Calculated properties

HSE06 run on monoclinic hafnium dioxide, lanthanum on the hafnium site, charge +2, spin 3/2, about C1 symmetry, nucleus: Hf with 7 O at 2.05 to 2.18 Å, 7.86 Å from the atom with the most spin (remark: a lower, rearranged state exists; the isotropic part lacks core polarization) finished: isotropic ¹⁷⁷Hf hyperfine coupling a = -8.54 MHz, axial ¹⁷⁷Hf hyperfine coupling b (A∥ = a + 2b) = 0.25 MHz